- LiZnAl₂ [P4/mmm]: DFT (PBEsol) magnetic moment per atom 0.00 μB/atom
- Pb3Ta4O13 [R3m]: HSE06 hybrid DFT magnetic moment per atom 0.00 μB/atom